First-principles data

OH-terminated amorphous HfO$_2$ (6.7 OH nm⁻²), reaction C2H5S2* → C2H4S + S* + H* at a full inhibitor layer of 1,2-ethanedithiol (bound by ethanedithiol + OH* → C2H5S2* + H2O; 3.3 per nm²), simulation cell cross-section 1.19 nm²
functional: transition-state theory on r2SCAN+rVV10
remark: this method missed its lab check on layers' densities and losses; one patch of a glass that a learned potential made; with estimated vibrations
log10 of the prefactor of the forward reaction in s⁻¹ (250 °C): 13.7
log10 of the rate constant of the forward reaction in s⁻¹ (250 °C): -7.0

clean Cu(111), reaction C5H7N2* + H2 → IMe + H* at a full inhibitor layer of 1,3-dimethylimidazol-2-ylidene (bound by IMe → C5H7N2* + ½ H2; 3.4 per nm²), simulation cell cross-section 1.48 nm²
functional: optB88-vdW//r2SCAN+rVV10
remark: r2SCAN+rVV10 missed its lab check on layers' densities and losses; a higher saddle may lie on the way
activation barrier (from the adsorbed state): 1.09 eV
transition-state energy (relative to the separated reactants): 1.00 eV
largest barrier from a minimum on the path itself: 0.84 eV

clean Ru(0001), bis(hexafluoroacetylacetonato)copper adsorbed, simulation cell cross-section 1.57 nm²
functional: r2SCAN+rVV10
remark: crowded by its periodic images; the adsorbed molecule has a nearly broken bond
change in the cell's dipole moment on adsorption (positive if its positive end points outward): -0.11 e Å
change in work function on adsorption: 0.08 eV
zero-point correction to the adsorption energy: -0.15 eV
harmonic entropy of adsorption (250 °C, 1 bar): -266 J/(mol K)

clean W(110), reaction HfCp(NMe2)3 → Hf(C5H5)(NMe2)2* + NMe2* (HfCp(NMe2)3 = (cyclopentadienyl)tris(dimethylamido)hafnium) at a full inhibitor layer of 1-octanethiol (bound by OctSH → C8H17S* + ½ H2; 6.1 per nm²), less one molecule per cell,, in-plane cell area 1.48 nm², pressure of the gas 10 Pa
functional: transition-state theory on rev-vdW-DF2//r2SCAN+rVV10
remark: not checked against measurements; from a constrained structure, not a true saddle; the inhibitors move aside, over an unknown barrier; with estimated vibrations
log10 of the rate constant of the reaction from the adsorbed state in s⁻¹ (250 °C): -79.4

TiN (100), bare, tricarbonyl(1,3-cyclohexadiene)ruthenium adsorbed on a full inhibitor layer of 3-hexyne (bound by hexyne → C6H9* + ½ H2; 2.8 per nm²), less one molecule per cell,, simulation cell cross-section 1.78 nm²
functional: transition-state theory on optB88-vdW//r2SCAN+rVV10
remark: not checked against measurements; with estimated vibrations
Arrhenius activation energy of molecular desorption (250 °C): 1.06 eV
log10 of the rate constant of molecular desorption in s⁻¹ (150 °C): 7.1
log10 of the rate constant of molecular desorption in s⁻¹ (250 °C): 9.6
log10 of the rate constant of molecular desorption in s⁻¹ (350 °C): 11.2

a-SiO$_2$ substrate with 4.1 Si-CH$_3$ sites per square nanometre, reaction Ru(PhEt)(Et-chd) → Ru(PhEt)* + Et-chd (Ru(PhEt)(Et-chd) = (1-ethyl-1,4-cyclohexadiene)(ethylbenzene)ruthenium), simulation cell cross-section 1.45 nm²
functional: r2SCAN+rVV10
remark: not checked against measurements; may include the release of crowding strain; one patch of a glass that a learned potential made; the slab may have a lower form
reaction energy (from the separated reactants to the separated products): 2.41 eV